Calculated properties

Within PBEsol+D3(BJ), BaAgC$_2$ (P4/mmm) is found to have an enthalpy of formation of 1.54 eV atom⁻¹.

Ca2MgNAs (P4/mmm) was studied in PET-OMat-S (machine-learned potential) (remark: without LO-TO splitting), where its maximum zone-center phonon frequency (no LO-TO splitting) equals 543 cm⁻¹.

MgZrN$_2$ (I4$_1$/amd) was studied in r2SCAN meta-GGA (remark: without LO-TO splitting), where its maximum zone-center phonon frequency (no LO-TO splitting) equals 558 cm⁻¹.

In$_3$Ga$_2$P$_5$ (R3m) was studied in DFT (PBEsol), where its electron effective mass m* equals 0.07 m_e.

Rb2InLuS4 (P2/m) was studied in DFT (PBEsol), where its static ε$_r$ equals 13.6.

CaSO2 (Aea2) was studied in HSE06 hybrid DFT, where its theoretical E$_{gap}$ equals 3.26 eV.

Within r²SCAN+SOC, Ti$_3$TaRu$_4$ (P4/mmm) (remark: doubtful: it includes the strain energy of another functional's geometry) is found to have an enthalpy of formation of -0.74 eV atom⁻¹.

Within MACE-MPA-0 (machine-learned potential), BaAlGaO$_4$ (Cc) is found to have an enthalpy of formation of -2.79 eV atom⁻¹.

Na$_2$Cu$_2$SSe (Amm2) was studied in DFT (PBEsol), where its electron effective mass m* equals 0.28 m_e.

Within r²SCAN+D3(BJ)-ATM, Ir$_2$P$_2$TeS (P2$_1$) is found to have a m$_h$* (harmonic average over directions) of 0.505 m_e, a highest zone-center phonon frequency of the computed cell of 431.4 cm⁻¹ and an alloy formation enthalpy from the P213 parent compounds IrPTe and IrPS of 92.35 meV/atom.

ZrMoS$_2$SeTe (P1) was studied in r²SCAN+D3(BJ), where its cell volume per atom equals 22.2 Å3/atom.

Within r2SCAN meta-GGA, Ta2Si3C5 (P3m1) (-0.75% uniaxial strain along [0001]) is found to have a min. optical phonon freq. at Γ (imag. as negative) of 63.69 cm⁻¹.

BaAg$_2$Sn$_2$ (I4/mmm) (+0.75% biaxial strain in the (100) plane) was studied in PET-OMAD-S (machine-learned potential), where its elastic strain energy equals 0.913 meV/atom and its ⟨σ$_∥$⟩ (tension positive) equals 0.746 GPa.

Zr$_2$InAs (R3m) was studied in AM05, where its cell volume per atom equals 22.0 Å3/atom.

CaLi$_2$InS$_4$ (I$\bar{4}$2m) was studied in r2SCAN meta-GGA, where its cell volume per atom equals 21.1 Å3/atom.

BaAuInGa2 (Imm2) (on the lattice of BaZnInGa2) was studied in DFT (PBEsol), where its EPC constant λ equals 0.481 and its conduction-electron mean free path at room temperature equals 7.889 nm.